Calculated properties

r2SCAN gives a Zn atom (bonded to 5 O at 1.99 to 2.29 Å) in low-density non-crystalline InGaZnO4 (mass density 5.24 g/cm³) (pristine, quenched model 5) (remark: such values missed their lab check; a learned potential made the glass) an electric quadrupole interaction constant C_Q(⁶⁷Zn) of 17.9 MHz and a η (EFG) of 0.66.